Compound  Space group  Theory  Enthalpy of formation [eV atom⁻¹]  measured
B1 Pd9  No. 2  r2SCAN  -0.13  -
In1 O8 P2 Y1  No. 119  r2SCAN  -2.75  -
Ir1 Lu3  No. 62  r2SCAN  -0.66  -
scandium oxysulfide  No. 164  r2SCAN  -3.33  Sc2O2S (hexagonal, P63/mmc): formation enthalpy = -1828 kJ/mol (298 K)